Simulation summary

[r2SCAN, from the optical spectrum] VCoB3 (#63): ħω_p (Drude) = 3.60 eV